Simulation summary

A Zn atom (bonded to 4 O; 3.71 Å from the defect) at an O vacancy holding one H (charge +1; as H on metal; the missing O was bonded to 4 Zn; nearest metals Zn at 1.9 Å, Zn at 2.0 Å, Zn at 2.0 Å, Zn at 3.0 Å and Zn at 3.5 Å) in amorphous In-Zn oxide (In:Zn = 1:3) was studied in DFT-r2SCAN (remark: such values missed their lab check; a learned potential made the glass), where its zinc-67 quadrupolar coupling C_Q equals 22.2 MHz and its quadrupolar asymmetry parameter ηQ equals 0.75.
A Zn atom (neighbours O at 1.89, 2.06 and 2.08 Å; H at 1.74 Å; nearest metal Zn at 2.94 Å; 1.74 Å from the defect) at an O vacancy holding two H (charge +2; as one H on metal and a hydroxyl; the missing O was bonded to 1 In and 2 Zn; nearest metals Zn at 1.7 Å, In at 2.1 Å, Zn at 2.5 Å, In at 3.4 Å and In at 3.5 Å) in amorphous oxide of In and Zn in the atomic ratio 2:1 was studied in DFT-r2SCAN (remark: such values missed their lab check; a learned potential made the glass), where its zinc-67 quadrupolar coupling C_Q equals -16.4 MHz and its quadrupolar asymmetry parameter ηQ equals 0.56.
Within LAK on r2SCAN geometries, a Zn atom (bonded to 4 O at 1.89 to 2.11 Å) (the 2nd highest in coupling of 3 such) in amorphous Ga-Zn oxide (Ga:Zn = 1:5) (defect-free, quenched sample 3) (remark: such values missed their lab check; a learned potential made the glass) is found to have a zinc-67 quadrupolar coupling C_Q of -21.3 MHz.
Within LAK on r2SCAN geometries, a Zn atom (bonded to 4 O; 3.75 Å from the defect) at an O vacancy (charge +2; the missing O was bonded to 4 Zn; nearest metals Zn at 1.9 Å, Zn at 1.9 Å, Zn at 2.1 Å, Zn at 2.3 Å and Zn at 3.4 Å) in amorphous oxide of In and Zn in the atomic ratio 1:5 (remark: such values missed their lab check; a learned potential made the glass; includes a lasting rearrangement of the glass) is found to have a zinc-67 quadrupolar coupling C_Q of 11.3 MHz.